## gas-phase dissociative ionization e⁻ + AlMe3(thf) → AlMe3⁺ + THF + 2 e⁻, thf: tetrahydrofuran
B2GP-PLYP-D3(BJ)//ωB97X-D3(BJ) results
remark: not checked against measurements
thermochemical threshold energy at 0 K: 9.83 eV